Calculations on the (001) surface of Ti2TaSi6 in C222 (6.5 Å film) with HSE06 hybrid DFT yield a work function φ of 3.95 eV.
With r2SCAN meta-GGA, we obtain for cubic WCr2 in Fd-3m a mean density of states in a window of roughly ±0.4 eV centred on EF of 1.202 states/eV per atom.
Calculations on a neutral O interstitial in CrMn2C in Cmcm (24-atom cell) with r2SCAN meta-GGA yield a mean density of states in a window of roughly ±0.4 eV centred on EF of 0.867 states/eV per atom.
With HSE06 hybrid DFT, we obtain for neutral Li at an interstitial site in tetragonal BeCdSe2 in I-42d (32-atom cell, from the pure elements) (remark: doubtful: it includes the strain energy of another functional's geometry) an E_f of 1.11 eV.
Calculations on the neutral Be self-interstitial in monoclinic BeZn5S3Se3 in Cm (36-atom cell, from the pure elements) with PBEsol+D3 (remark: doubtful: it includes the strain energy of another functional's geometry) yield an E_f of 2.73 eV.
Calculations on a (010) film of Au2Zn2Al (about 14 Å thick (on the ordered crystal's own axes), with Cu for the outermost Au) with WC yield a theoretical VBM–CBM gap of 0.00 eV.
With r2SCAN meta-GGA, we obtain for Sn substituting for Pb in Na2Pb2S3 in P-1 (1 in 10) a lattice parameter along the a axis of 4.326 angstrom, a unit-cell parameter b of 7.059 angstrom, a c of 7.331 angstrom, a mean dopant-site bond length (CN = 5) of 2.941 angstrom and a relative change in volume per atom of -0.051 %.
With r2SCAN meta-GGA, we obtain for a (11-20) film of HfZrBiSb (about 10 Å thick, with Sn for the outermost Bi) a work function φ of 4.03 eV.